Np(BF<sub>4</sub>)<sub>3</sub> (P6<sub>3</sub>/m, #176) | r²SCAN+U | E<sub>VBM</sub> − E<sub>VBM</sub>(opposite spin) 3.60 eV | fully spin-polarised energy range at the bottom of the conduction band 0.88 eV
Tl<sub>3</sub>Er<sub>2</sub>YSe<sub>6</sub> (C2/m, #12) | r²SCAN+rVV10 | m<sub>e</sub>*[100] 0.76 m0 | electron m* (∥ b) 0.77 m0 | effective electron mass along c* 0.93 m0